{"formula": "YRh3P", "sg": "I4mm, tetragonal", "case": "V_Rh^{0} (12-fold site), 25-atom host supercell, chemical potentials taken from the elemental phases", "xc": "GAM", "remark": "doubtful: it includes the strain energy of another functional's geometry", "formation enthalpy [eV]": 2.02}
{"formula": "Y4RuIr2", "sg": "R-3m, rhombohedral", "case": "Y_Ru^{0}, 28-atom host supercell, chemical potentials taken from the elemental phases", "xc": "r²SCAN+SOC", "remark": "doubtful: it includes the strain energy of another functional's geometry", "formation enthalpy [eV]": 1.78}
{"formula": "T2-Ta5B2Si", "case": "B_i^{0}, 32-atom host supercell, chemical potentials taken from the elemental phases", "xc": "PET-MAD-S 1.6 (machine-learned potential)", "formation enthalpy [eV]": 1.56}
{"formula": "MgHfPt2Sb2", "sg": "Fdd2, orthorhombic", "case": "Hf_Pt^{0}, 24-atom host supercell, chemical potentials taken from the elemental phases", "xc": "HSE06", "remark": "doubtful: it includes the strain energy of another functional's geometry", "formation enthalpy [eV]": 5.16}
{"formula": "SrLa2Ag2Al7", "sg": "C2/m", "case": "neutral La vacancy, 36-atom cell, from the pure elements", "xc": "r²SCAN", "formation enthalpy [eV]": 2.75}
{"formula": "Sr2TiPbO6", "sg": "P21/c, monoclinic", "case": "V_Pb^{0}, 40-atom host supercell, chemical potentials taken from the elemental phases", "xc": "MACE-MPA-0 (machine-learned potential)", "formation enthalpy [eV]": 6.30}
{"formula": "Hf3NbTi2C6", "sg": "C2/m", "case": "neutral Nb-on-Hf antisite (site 1 of 2), 24-atom cell, from the pure elements", "xc": "r²SCAN+SOC", "remark": "doubtful: it includes the strain energy of another functional's geometry", "formation enthalpy [eV]": 0.73}
{"formula": "Sr7Pd2Ag2", "sg": "Imm2, orthorhombic", "case": "Ag_Sr^{0} (next to 3 Ag), 33-atom host supercell, chemical potentials taken from the elemental phases", "xc": "PET-OMat-S (machine-learned potential)", "formation enthalpy [eV]": 0.61}
{"formula": "LiScRhSb", "sg": "F-43m", "case": "neutral Sb vacancy, 64-atom cell, from the pure elements", "xc": "LDA", "remark": "doubtful: it includes the strain energy of another functional's geometry", "formation enthalpy [eV]": 4.69}
{"formula": "ordered Ca4As2.5P0.5", "sg": "I-4, tetragonal", "case": "As_i^{0}, 28-atom host supercell, chemical potentials taken from the elemental phases", "xc": "PET-OMat-S (machine-learned potential)", "formation enthalpy [eV]": 0.53}
{"formula": "BaSn2O3", "sg": "Pnna", "case": "neutral Sn vacancy, 24-atom cell, from the pure elements", "xc": "MACE-MPA-0 (machine-learned potential)", "formation enthalpy [eV]": 2.14}
{"formula": "Cu6Zn5Ge", "sg": "P2/m, monoclinic", "case": "V_Cu^{0} (next to 4 Cu, 2 Ge and 6 Zn), 24-atom host supercell, chemical potentials taken from the elemental phases", "xc": "r²SCAN", "formation enthalpy [eV]": 0.38}